crystal, symmetry, case, method, atomic volume [A^3/atom]
Ga8PAs6Sb, Pmm2, -2% biaxial strain in the (001) plane, DFT-PBEsol, 23
ordered Ga0.5Al0.5As0.5Sb0.5, "P3m1, no. 156", uniaxial strain ε = -0.5% along [1-100], DFT-PBE, 27